NaTbO₂ (space group I4₁/amd, tetragonal), (001) plane strained biaxially by -0.5% | PBEsol | volume 13.6 Å3/atom
Si3GeC4 (space group P-43m) | HSE06 | calculated E_gap 2.45 eV